Computed values

compound  space group  case  method  remark  result  experimental value
K2TeCl4I2  I4/mmm  -  DFT-HSE06  -  onset of the high-absorption region (α ≥ 10/μm) 2.777 eV; R(589 nm) 16.79 %; real refractive index (589 nm) 2.389; k (589 nm) 0.000; real refractive index (193 nm) 1.715; k (193 nm) 0.845  -
BaSrLa2Cu2S6  Amm2  -  TPSSh  -  onset of the high-absorption region (α ≥ 10/μm) 3.521 eV; R(589 nm) 19.92 %; real refractive index (589 nm) 2.612; k (589 nm) 0.001; real refractive index (193 nm) 2.593; k (193 nm) 1.429  -
SrZrO3  Pmc21  -  TASK  -  onset of the high-absorption region (α ≥ 10/μm) 5.429 eV; R(589 nm) 10.39 %; real refractive index (589 nm) 1.952; k (589 nm) 0.000; real refractive index (193 nm) 2.482; k (193 nm) 0.523  -
BeHg3S4  P-43m  -  DFT-r2SCAN  -  onset of the high-absorption region (α ≥ 10/μm) 2.320 eV; R(589 nm) 26.35 %; real refractive index (589 nm) 3.062; k (589 nm) 0.363; real refractive index (193 nm) 2.292; k (193 nm) 1.449  -
Sr2In3GaS8  P222  -  DFT-PBEsol  -  onset of the high-absorption region (α ≥ 10/μm) 3.007 eV; R(589 nm) 22.83 %; real refractive index (589 nm) 2.830; k (589 nm) 0.000; real refractive index (193 nm) 2.073; k (193 nm) 2.195  -
MgTe  Fm-3m  -  DFT (LDA)  -  onset of the high-absorption region (α ≥ 10/μm) 2.334 eV; R(589 nm) 34.92 %; real refractive index (589 nm) 3.887; k (589 nm) 0.087; real refractive index (193 nm) 1.167; k (193 nm) 2.649  -
cubic Mg2Si  -  -  SCAN  -  onset of the high-absorption region (α ≥ 10/μm) 2.405 eV; R(589 nm) 44.02 %; real refractive index (589 nm) 4.943; k (589 nm) 0.033; k (193 nm) 2.210  refractive index 4 (at 550 nm, approximate value)
ordered GeSe0.25Te0.75  Pm  -  B3PW91  doubtful  onset of the high-absorption region (α ≥ 10/μm) 1.340 eV; R(589 nm) 66.58 %; real refractive index (589 nm) 7.145; k (589 nm) 4.379; real refractive index (193 nm) 1.429; k (193 nm) 2.063  -
Ag2ZnZrSe4  Fmm2  -  SG4  -  onset of the high-absorption region (α ≥ 10/μm) 2.029 eV; R(589 nm) 37.55 %; real refractive index (589 nm) 4.049; k (589 nm) 0.664; real refractive index (193 nm) 1.903; k (193 nm) 1.491  -
Ca8BiSbTe4Br2  C222  -  DFT-HSE06  -  onset of the high-absorption region (α ≥ 10/μm) 2.633 eV; R(589 nm) 23.23 %; real refractive index (589 nm) 2.855; k (589 nm) 0.122; real refractive index (193 nm) 1.842; k (193 nm) 1.817  -
CdMgZn3O5  P1  -  DFT-r2SCAN  -  onset of the high-absorption region (α ≥ 10/μm) 2.966 eV; R(589 nm) 12.34 %; real refractive index (589 nm) 2.023; k (589 nm) 0.303; real refractive index (193 nm) 1.950; k (193 nm) 0.470  -
RaNa2SiS4  I-42m  -  MS-B86bl  -  onset of the high-absorption region (α ≥ 10/μm) 4.549 eV; R(589 nm) 12.77 %; real refractive index (589 nm) 2.112; k (589 nm) 0.000; real refractive index (193 nm) 2.310; k (193 nm) 1.315  -
ordered Zn0.2Cd0.8Se  I-4  -  DFT-HSE06  -  onset of the high-absorption region (α ≥ 10/μm) 3.316 eV; R(589 nm) 19.45 %; real refractive index (589 nm) 2.532; k (589 nm) 0.315; real refractive index (193 nm) 2.503; k (193 nm) 2.018  -
Mg3BN3  P4/mmm  -  DFT-r2SCAN  -  onset of the high-absorption region (α ≥ 10/μm) 3.809 eV; R(589 nm) 13.71 %; real refractive index (589 nm) 2.165; k (589 nm) 0.139; real refractive index (193 nm) 2.310; k (193 nm) 0.764  -
ordered Zn0.5Cd0.5Se  Pmn21  -  DFT-r2SCAN  -  onset of the high-absorption region (α ≥ 10/μm) 2.927 eV; real refractive index (193 nm) 2.239; k (193 nm) 1.681  -
Sr3Nb2O8  R-3m  -  GW (G0W0 from HSE06)  -  onset of the high-absorption region (α ≥ 10/μm) 7.061 eV; R(589 nm) 9.243 %; real refractive index (589 nm) 1.874; k (589 nm) 0.000; real refractive index (193 nm) 2.354; k (193 nm) 0.000  -
CsTl3K4S4  Pm  -  TASK  -  onset of the high-absorption region (α ≥ 10/μm) 3.776 eV; R(589 nm) 13.16 %; real refractive index (589 nm) 2.139; k (589 nm) 0.000; real refractive index (193 nm) 1.265; k (193 nm) 1.470  -
Ca4H3F5  P-43m  -  r2SCAN+rVV10  -  onset of the high-absorption region (α ≥ 10/μm) 5.660 eV; R(589 nm) 5.767 %; real refractive index (589 nm) 1.632; k (589 nm) 0.000; real refractive index (193 nm) 1.546; k (193 nm) 0.319  -
WMoSTe3  P21/m  -  rev-vdW-DF2  -  onset of the high-absorption region (α ≥ 10/μm) 1.367 eV; R(589 nm) 47.46 %; real refractive index (589 nm) 4.647; k (589 nm) 1.868; real refractive index (193 nm) 1.565; k (193 nm) 1.909  -
Bi4YIn3O12  P1  -  DFT-HSE06  -  onset of the high-absorption region (α ≥ 10/μm) 4.380 eV; R(589 nm) 15.49 %; real refractive index (589 nm) 2.298; k (589 nm) 0.000; real refractive index (193 nm) 2.327; k (193 nm) 1.439  -
ordered Cd0.2Mg0.8O  I-4  -  DFT-r2SCAN  -  onset of the high-absorption region (α ≥ 10/μm) 3.879 eV; R(589 nm) 8.739 %; real refractive index (589 nm) 1.839; k (589 nm) 0.000; real refractive index (193 nm) 1.777; k (193 nm) 0.197  -
BaSr3SnS5  Cm  -  DFT-PBEsol  -  onset of the high-absorption region (α ≥ 10/μm) 1.605 eV; real refractive index (193 nm) 1.960; k (193 nm) 1.496  -
SnGeO3  R-3  -  r2SCAN+rVV10  -  onset of the high-absorption region (α ≥ 10/μm) 3.392 eV; R(589 nm) 14.05 %; real refractive index (589 nm) 2.199; k (589 nm) 0.000; real refractive index (193 nm) 1.836; k (193 nm) 0.646  -
Rb10CuAuO4Te2  I4/mmm  -  GW (G0W0 from r2SCAN)  -  onset of the high-absorption region (α ≥ 10/μm) 3.658 eV; R(589 nm) 9.372 %; real refractive index (589 nm) 1.882; k (589 nm) 0.000; real refractive index (193 nm) 1.802; k (193 nm) 1.079  -
Ag4B4TeSSe6  P1  -  evGW0@PBEsol  -  onset of the high-absorption region (α ≥ 10/μm) 3.012 eV; R(589 nm) 26.30 %; real refractive index (589 nm) 3.105; k (589 nm) 0.000; real refractive index (193 nm) 2.136; k (193 nm) 1.981  -
YLuTa2O8  I-4  -  DFT-HSE06  -  onset of the high-absorption region (α ≥ 10/μm) 6.480 eV; R(589 nm) 11.46 %; real refractive index (589 nm) 2.024; k (589 nm) 0.000; real refractive index (193 nm) 2.726; k (193 nm) 0.108  -
VIn3O6  R3  -  DFT-r2SCAN  -  onset of the high-absorption region (α ≥ 10/μm) 3.410 eV; R(589 nm) 14.64 %; real refractive index (589 nm) 2.238; k (589 nm) 0.057; real refractive index (193 nm) 2.232; k (193 nm) 1.228  -
KRbCa2As2  P4mm  -  DFT-r2SCAN  -  onset of the high-absorption region (α ≥ 10/μm) 2.557 eV; R(589 nm) 24.07 %; real refractive index (589 nm) 2.925; k (589 nm) 0.054; real refractive index (193 nm) 0.820; k (193 nm) 1.189  -
Ga5AlN5As  P3  point defect In(Ga) (site 3 of 3), 6.67% In-doped  DFT-PBEsol  -  onset of the high-absorption region (α ≥ 10/μm) 2.984 eV; R(589 nm) 24.30 %; real refractive index (589 nm) 2.938; k (589 nm) 0.130; real refractive index (193 nm) 2.388; k (193 nm) 1.781  -
Li2CdGeO4  Pmn21  point defect Hg(Cd), 1 out of 4  LAK  -  onset of the high-absorption region (α ≥ 10/μm) 3.750 eV; R(589 nm) 9.447 %; real refractive index (589 nm) 1.887; k (589 nm) 0.000; real refractive index (193 nm) 1.737; k (193 nm) 0.516  -
GaAlInN3  Cc  -  HLE16  -  onset of the high-absorption region (α ≥ 10/μm) 3.400 eV; R(589 nm) 18.21 %; real refractive index (589 nm) 2.487; k (589 nm) 0.064; real refractive index (193 nm) 2.379; k (193 nm) 1.033  -
Na5CuAs2  C2/m  -  DFT-r2SCAN  -  onset of the high-absorption region (α ≥ 10/μm) 1.970 eV; R(589 nm) 34.06 %; real refractive index (589 nm) 3.622; k (589 nm) 0.781; real refractive index (193 nm) 0.934; k (193 nm) 1.814  -